Calculated properties

Compound  System  Theory  Remark  Mean energy of the lowest minority-spin Ce f level in the conduction band (above the valence band edge) [eV]  Bottom of the lowest minority-spin Ce f level in the conduction band (above the valence band edge) [eV]  Top of the lowest minority-spin Ce f level in the conduction band (above the valence band edge) [eV]  Filling of the lowest minority-spin Ce f level in the conduction band [%]  Share on Ce of the lowest minority-spin Ce f level in the conduction band [%]
α-Ga2O3 (R-3c) with Ce at 3.12% of the Ga positions and a dopant density of 1.3 × 10²¹ /cm³  periodic dopants in charge state q = 0, undoped lattice parameters from r2SCAN, w/o SOC  r²SCAN  not checked against measurements; dopant states pin the Fermi level, so the carrier count is an estimate; the valence band edge is ill-defined  6.03  5.84  6.14  0.0  91